With r2SCAN meta-GGA, we obtain for Zr4SeS7 in R3m a bulk modulus B of 44 GPa.

Calculations on tetragonal Cr-Fe-Ir compound CrFe₃Ir₄ in I4/mmm with PET-OMat-S (machine-learned potential) yield a bulk modulus B of 237 GPa.